First-principles data

compound  symmetry  case  functional  computed Eg^dir [eV]
tetragonal PbTiO3  -  (001) plane strained biaxially by +1.6%  HSE03  2.931
trigonal HfZrSnS6  #156  (0001) plane strained biaxially by +1%  rev-vdW-DF2  1.399
trigonal AlYO3  #156  -  PBE0  5.460
rhombohedral K4CdP2  #166  -  DFT (LDA)  1.028